Simulation summary

TaSn3SSe7 (space group Pm), two-dimensional structure, 1 monolayer; HSE06+D3(BJ); calculated band gap 0.0 eV
Mg3Pb4Se7 (magnesium lead selenide) (space group C2/m); HSE12; calculated band gap 1.4 eV
SrPd2Sb2 (space group P4/nmm); MS-B86bl; calculated band gap 0.0 eV; vs lab value: band gap = 0 eV (CaBe2Ge2 type, a metal, no gap)
PbCd2SeTe2(010) (space group Cm), film 9.0 angstroms in thickness; DFT (LDA); calculated band gap 1.3 eV
FeGaGe (iron gallium germanide) (space group Fddd), (010) face, film 4.3 angstroms in thickness; DFT-PBEsol; calculated band gap 0.0 eV
CaPd2PAs(100) (space group I4mm), film 4.2 angstroms in thickness; DFT-r2SCAN; calculated band gap 0.0 eV
ZrTaC2 (zirconium tantalum carbide) (space group P4/nmm); DFT-r2SCAN; calculated band gap 0.0 eV
SrCuO6I(11-20) (space group P312), film 10.3 angstroms in thickness; DFT-r2SCAN; calculated band gap 0.7 eV